- Nb3SiTe6 (Pnma, orthorhombic): r2SCAN+rVV10 (remark: the magnetic order is undecided) magnetic moment per atom 0.04 Bohr magnetons per atom
- tungsten aluminum boride(111) (Cmcm, orthorhombic): DFT-r2SCAN work function φ 4.41 eV
- Ni6Mo2P3(021) (Pmmn, orthorhombic), no spin: DFT-r2SCAN work function φ 4.59 eV
- Al35SiAs18P18 (Pm, monoclinic): r2SCANh theoretical density 3.09 g/cm3, ΔE vs. competing phases 24 meV/atom
- MgAu2(SO4)4 (Fdd2): DFT-HSE06 formation energy per atom -1.20 eV per atom
- BiSrO3 (R3, rhombohedral): DFT-r2SCAN theoretical density 6.96 g/cm3, ΔE vs. competing phases 38 meV/atom, cohesive energy (E_coh) 4.45 eV per atom
- ScSbO4(010) (Cmmm, orthorhombic): DFT-r2SCAN valence band maximum below the vacuum level 7.72 eV
- AlCu8Si2 (P-3m1, trigonal): DFT-r2SCAN bulk modulus B0 149 GPa
- B35 SnCo: RPBE (remark: on (0001)) double-layer capacitance (RPBE) 16.4 μF/cm², potential of zero charge (RPBE) -0.44 V
- Nb5Se2S2 (C2/m, monoclinic), pair: S Se: a learned potential, in random cells that it relaxed and DFT didn't ordering energy from a machine-learning potential, with cells relaxed by the potential rather than by DFT 9 meV/atom
- SnLi2TeO6 (Pnn2, orthorhombic): DFT-r2SCAN electron DOS mass 0.45 mₑ, density of states effective mass of holes mdh 3.75 mₑ, minimum energy separation to the next conduction band for states near the CBM 1.62 eV, lightest principal electron mass 0.40 mₑ, electron effective mass in the heaviest direction 0.59 mₑ, magnitude of the exchange splitting of the conduction band edge 0.00 eV
- Mg3K2SiP4 (Ibam, orthorhombic): the study of doping limits (r2SCAN, against HSE06's band edges) Fermi-level limit for hole doping, measured upward from the top of the valence band 0.24 eV, EC − EF at the n-type doping limit 0.656 eV